When the Si-H pair (Si on Ru's site and interstitial H) in Ru in P63/mmc (96-site supercell, 3.30 Å apart, sharing 3 host neighbours, H beside 6 Ru) is calculated with r2SCAN (remark: not checked against measurements), the E_b (positive if bound) is 0.042 eV.

We ran r2SCAN on the C-C pair (C off-centre on a vacant Ni site) in NiSi in Pnma (MnP type structure, 96-site supercell, 5.11 Å apart, on lattice sites 4.08 Å apart, sharing no host neighbours, each C beside 4 Si and 1 Ni) (remark: not checked against measurements; may include binding to the vacancy beside C; the interaction reaches far, so further shells and periodic images may matter) and found that its E_b (positive if bound) is 0.178 eV.

When the W-W pair (W on Cu's site) in Cu in Fm-3m (108-site supercell, 4.42 Å apart, on lattice sites 4.37 Å apart, sharing 2 host neighbours) is calculated with PBEsol on rescaled r2SCAN geometries (remark: the same calculation in r2SCAN missed its lab check on indium's pairs in Cu and Ag; the interaction reaches far, so further shells and periodic images may matter), the E_b (positive if bound) is 0.201 eV.

We ran PBEsol on rescaled r2SCAN geometries on a pair of substitutional silicon (replacing copper) and interstitial oxygen atoms in tetragonal CuAl2 (copper dialuminide) in I4/mcm (θ phase structure, 96-site supercell, 5.62 Å apart, sharing no host neighbours, O beside 4 Al) (remark: not checked against measurements; the lone Si has another site of nearly the same energy) and found that its E_b (positive if bound) is -0.036 eV.

When interstitial C paired with interstitial H in cubic Mo (molybdenum) in Im-3m (108-site supercell) is calculated with r2SCAN (remark: not checked against measurements; the interaction reaches far, so further shells and periodic images may matter), the E_bind for the most energetically favourable geometry found (positive if bound) is 0.098 eV.

When interstitial H paired with interstitial O in cubic Co (cobalt) in Fm-3m (108-site supercell) is calculated with r2SCAN (remark: not checked against measurements; r2SCAN overstates cobalt's moment), the E_bind for the most energetically favourable geometry found (positive if bound) is 0.038 eV.